1. H2O adsorbed on bare TiN(100), coverage 0.86 per nm², intact: r2SCAN+rVV10 shortest bond from adsorbate O to surface Ti 2.29 Å, maximum change in O–H bond length upon adsorption 0.008 Å